{"formula": "Cu6SnWSe8", "sg": "F-43m", "xc": "r2SCAN+rVV10", "cell volume per atom [Å³ per atom]": 22}
{"formula": "CaIrSi(221)", "sg": "No. 198", "xc": "r2SCAN meta-GGA", "surface energy σ [J/m2]": 1.2}
{"formula": "VMn5Sn10Sb2", "sg": "No. 22", "xc": "HSE06 hybrid DFT", "theoretical energy band gap [eV]": 0.0}
{"formula": "BiAl3Te6", "sg": "No. 163", "xc": "r2SCAN meta-GGA", "elastic shear modulus [GPa]": 6, "modulus of elasticity in tension [GPa]": 14}